First-principles data

We ran GGA-PBEsol on NaBiSn2O6 (space group R3) and found that its reciprocal of the direction-averaged inverse hole effective mass is 1.700 mₑ, its modulus of rigidity (Hill average) is 63.85 GPa, its Young's modulus (Voigt–Reuss–Hill average) is 163.8 GPa, its elastic modulus C11 is 230.5 GPa and its elastic modulus C12 is 108.1 GPa. When MgCaNi₂P₂ (space group P-3m1, #164) is calculated with GGA-PBEsol, the bulk modulus B is 104 GPa. When Ca4SnP (space group P4/mmm) is calculated with HSE06, the volume is 31 Å^3/atom. We ran r²SCAN on Au₂AgPd₃In₂ (space group C222, #21) and found that its heat of formation is -0.4 eV atom⁻¹. We ran GGA-PBEsol on TiGaSi (space group Cmcm) (+1.2% biaxial strain in the (001) plane) and found that its volume is 15 Å^3/atom. We ran r²SCAN on ZrGeO4 (space group Cmmm) and found that its lattice parameter along the a axis is 6.529 Å, its cell parameter along the b axis is 6.682 Å, its c is 3.066 Å, its density is 5.657 g/cm³, its mean nearest-neighbour distance is 1.938 Å and its smallest first-neighbour distance of oxygen is 1.881 Å. When famatinite (Cu₃SbS₄) (+0.8% equibiaxial strain in (100)) is calculated with HSE06, the strain energy Es is 0.641 meV per atom and the average of the two in-plane principal stresses (tension taken as positive) is 0.646 GPa. When RbYSeTe (space group R3m, #160) is calculated with GGA-PBEsol, the static εr is 13.